DFT results

Cu₄Au₃Al (Immm, no. 71); r2SCAN meta-GGA; E_form -0.1 eV per atom
Y₂PtSe (Cmcm, no. 63); r2SCAN meta-GGA; E_form -1.7 eV per atom
K2Sb3S6 (C2/m); r2SCAN+rVV10; E_form -0.6 eV per atom
ScHf2N3 (P-3m1); r2SCAN+rVV10; E_form -2.1 eV per atom
Sc₆Zr₂O (P3̄m1, no. 164); r2SCAN meta-GGA; E_form -0.7 eV per atom
SrIn₂P₂ (P6₃/mmc, no. 194); r2SCANh; E_form -0.8 eV per atom
Ag₂CuAsS₄ (I4̄, no. 82); HSE06 hybrid DFT; E_form -0.2 eV per atom
Zr₅S₂ (C2/c, no. 15); r2SCAN meta-GGA; E_form -1.0 eV per atom
GeSi2S6 (C2/c); HSE06 hybrid DFT; E_form -0.5 eV per atom
Mg₆Ni₁₆Ge₇ (Fm3̄m, no. 225); r2SCAN meta-GGA; E_form -0.4 eV per atom
ordered Mn₅Ge₁.₅Si₁.₅ (P6̄2m, no. 189); r2SCAN meta-GGA; E_form -0.3 eV per atom
Ho₅Ni₂Te₂ (Cmcm, no. 63), NM calculation; HSE06 hybrid DFT; E_form -0.8 eV per atom
TmCr4Al8 (I4/mmm); r2SCAN meta-GGA; E_form -0.3 eV per atom
BiSn4Te3 (I4/mmm); r2SCAN+rVV10; E_form -0.2 eV per atom
FeSiB (Cmcm, no. 63); r2SCAN meta-GGA; E_form 0.1 eV per atom
3R-TaS₂ (R3m, no. 160); vdW-DF-cx; E_form -1.1 eV per atom; vs experiment: TaS2 (hexagonal): formation enthalpy -354 kJ/mol (298 K)